Computed values

According to r2SCAN, Mn₄Ir₂Rh₄Pt₂AlGa₃ in #42 (remark: doubtful: it includes the strain energy of another functional's geometry) has an E_mix (ref. Mn₂IrRh₂PtAl₂ and Mn₂IrRh₂PtGa₂, both P4̄m2) of -0.675 meV per atom.